When a SnTaNbO<sub>6</sub>(0 1 0) slab (Cm) (5.8 Å thick film) is calculated with DFT-LDA, the ionization energy is 7.2 eV.